Ni₂K₄O₅ [P2₁/c, monoclinic]; PBE+U; a 6.451 Å; b-axis lattice constant 5.906 Å; unit cell dimension c 9.983 Å; β angle of the conventional unit cell 103.4 °
InCa₃ [Fm3̄m, cubic]; r2SCAN meta-GGA; a 8.050 Å; density ρ 2.993 g/cm3; mean nearest-neighbour distance 3.486 Å; shortest Ca–neighbor distance in the first coordination shell 3.486 Å; longest center-to-vertex distance in the Ca coordination polyhedron 3.486 Å [experiment: a = 7.86 Å (Fe3Al type (D0_3))]
bcc elemental iron; GGA-PBE; a 2.834 Å; density ρ 8.149 g/cm3; mean nearest-neighbour distance 2.454 Å [experiment: a = 2.93 Å (δ, bcc), density 7.87 g/cm³ (α, bcc, 298 K)]
Mo₄TiZrN₆ [P3̄m1, trigonal]; GGA-PBEsol; a 2.864 Å; unit cell dimension c 17.01 Å; density ρ 8.344 g/cm3; mean nearest-neighbour distance 2.156 Å; shortest Ti–neighbor distance in the first coordination shell 2.124 Å; longest center-to-vertex distance in the Ti coordination polyhedron 2.124 Å